Calculated properties

| crystal | space group | functional | arithmetic mean of the Voigt and Reuss shear moduli [GPa] | Young's modulus (Voigt–Reuss–Hill average) [GPa] | C11 [GPa] | C12 [GPa] | C13 [GPa] | C33 [GPa] |
|---|---|---|---|---|---|---|---|---|
| CoNi3CuAl5 | P4mm | SevenNet-0 (machine-learned potential) | 35.31 | 98.09 | 175.2 | 134.7 | 134.8 | 168.0 |